Simulation summary

Compound & Symmetry & Case & Functional & Remark & Result & observed \\
\hline
CaCo2O4 & Pnma & Ni on Co's site, site 4c at 0.06 0.25 0.39, in the growth that favours it most & r2SCAN with HSE06 band edges & - & formation energy with the Fermi level at midgap 0.37 eV & - \\
orthorhombic SrSnO3 & Pnma & interstitial Sn, in the growth that favours it most & r2SCAN with HSE06 band edges & further charges may be stable & formation energy (charge +3, Fermi level at VBM) -1.35 eV; formation energy (charge +2, Fermi level at VBM) 0.69 eV & - \\
PdNiI4 & #12 & - & r2SCAN+U+rVV10 & - & mdh* 2.9 m_e; effective density of states in the valence band at 300 K 1.3e+20 cm⁻³; VB1–VB2 splitting in the spin channel of the VBM 0.02 eV & - \\
K3B6O10Cl & R3m & at 600 K & DFT-r2SCAN & - & Γ_4ph as a percentage of Γ_total for heat-carrying phonons 29 & - \\
SnSrP & #129 & conduction-band electrons & r2SCAN + spin-orbit coupling & The undoped crystal's own electrons and holes change the coefficient by 10 μV/K or more up to 10²¹ per cm³ at 300 K, up to 10²¹ at 600 K and up to 10²¹ at 900 K, and the second set's often at heavier doping and lower temperature too. Those values hang on the overlap, and on giving electrons and holes the same relaxation time. r2SCAN can close a real gap. HSE06 gives these bands no gap & Seebeck coefficient S at T = 300 K and doping concentration 1e+18 cm⁻³ -2 μV K⁻¹; Seebeck coefficient S at T = 300 K and doping concentration 1e+19 cm⁻³ -2 μV K⁻¹; Seebeck coefficient S at T = 300 K and doping concentration 1e+20 cm⁻³ -2 μV K⁻¹ & - \\
Ga3AlP4 & P-43m & Si on Al's site, in the growth that favours it most & r2SCAN with HSE06 band edges & further charges may be stable & formation energy (charge -1, Fermi level at VBM) 3.94 eV & - \\
In8IrY2 & #123 & - & DFT-r2SCAN & - & EFG Vzz (Ir) 3.70 ×10²¹ V/m²; η of the EFG at Ir 0.00; absolute value of the nuclear quadrupole coupling constant of iridium 73.0 MHz; highest ν_NQR(Ir) 36.5 MHz & - \\
SnIn2ZnP4 & #121 & O substituting for P & DFT-HSE06 & - & trap level Et − Ev (+/−) 1.05 eV; trap depth Ec − Et (+/−) 0.41 eV & - \\
PdRhIrS4 & Imma & 193Ir Mössbauer spectrum & DFT-r2SCAN & - & ΔEQ(Ir) -1.74 mm/s; EFG Vzz (Ir) -11.2 ×10²¹ V/m²; η of the EFG at Ir 0.20 & - \\
AlNiLi2O4 & #10 & - & r2SCAN+U & - & electron band mass 4.80 m_e & - \\
CaV2O6 & C2/m & interstitial Ca, in the growth that favours it most & r2SCAN with HSE06 band edges & further charges may be stable & formation energy with the Fermi level at midgap -0.30 eV & - \\
amorphous Si0.78La0.22O1.89 & - & - & r2SCAN+U with HSE06's shift & a learned potential made the glass & calculated Tauc optical gap 6.561 eV; refractive index n at λ = 633 nm 1.621 & - \\
EuIr4B4 & P42/n & - & DFT-r2SCAN & - & EFG Vzz (Ir) -11.3 ×10²¹ V/m²; η of the EFG at Ir 0.82 & - \\
ZrAm6O12 & #148 & - & DFT-HSE06 & - & calculated bandgap energy 0.2 eV & - \\
Ga5Mn2V & #139 & - & r2SCAN + spin-orbit coupling & - & mL(Mn) with spins along the c direction 0.016 μB; mL(Mn) with spins along the a direction 0.012 μB & - \\
Rh2LaO6 & #162 & - & r2SCAN + spin-orbit coupling & - & mL(O) with spins along the c direction 0.010 μB; μ_orb of O (spins ∥ [1 −1 0]) 0.011 μB & - \\
Au3PtPd12 & #123 & - & DFT-r2SCAN & - & EFG Vzz (Pt) 1.40 ×10²¹ V/m²; η of the EFG at Pt 0.00 & - \\
Cs3BAs2 & #15 & conduction-band electrons & HSE06 + spin-orbit coupling & - & Seebeck coefficient S at T = 600 K and doping concentration 1e+21 cm⁻³ -77 μV K⁻¹ & - \\
mercury(II) hydroxide nitrate & #14 & missing H atom & r2SCAN+rVV10 with HSE06 band edges & - & number of unpaired electrons (q = +1) 0.00; number of unpaired electrons (q = 0) 1; number of unpaired electrons (q = -1) 0.00 & - \\
Sb3Te2S2 & #12 & - & r2SCAN+rVV10 & - & first (lowest) plasmon energy 16.60 eV; hyperbolic bandwidth 0.59 eV & - \\
PdRhNiV & #119 & - & r2SCAN + spin-orbit coupling & - & mL(Ni) with spins along the c direction 0.051 μB; mL(Rh) with spins along the c direction 0.036 μB; mL(Pd) with spins along the c direction 0.015 μB & - \\
Ba2Sb3 & Immm & - & r2SCAN+rVV10 & - & visible transmittance T_vis at a film thickness of 10 nm 32 % & - \\
fcc iridium & - & - & PBE0 & - & unit-cell parameter a 3.825 Å & a = 3.839 Å (fcc, 298 K) \\
Zn5Pt2Sc4 & #10 & - & DFT-r2SCAN & - & EFG Vzz (Pt) 32.1 ×10²¹ V/m²; η of the EFG at Pt 0.28 & - \\